Compound & Symmetry & System & Theory & Remark & A_iso(¹⁰³Rh) [MHz] & Anisotropic ¹⁰³Rh hyperfine constant b (A∥ = a + 2b) [MHz] \\
\hline
monoclinic ZrO2 & P21/c & Rh on Zr's site, charge +2, spin 3/2, about C1 symmetry, nucleus: Rh with 6 O at 1.83 to 2.13 Å, part of the defect and with the most spin & PBEsol on HSE06 geometries & transition-metal guests' couplings missed their lab check; a lower, rearranged state exists; the orbital term is left out, and may be large & 17.3 & -3.81 \\
c-indium oxide & - & Rh on the In site, charge +1, spin 1/2, on the In site with 6 O at a mean 2.18 Å, about Ci symmetry, nucleus: Rh with 6 O at 1.99 to 2.05 Å, part of the defect and with the most spin & DD-PBE0 on HSE06 geometries & transition-metal guests' couplings missed their lab check; the orbital term is left out, and may be large & 40.7 & 25.2 \\